Simulation summary

Task: estimate the LDA result for ordered LiTa₀.₅Nb₀.₅O₃ (R3) (external pressure of 4.5 GPa).
Answer: volume per atom 9.9 A^3/atom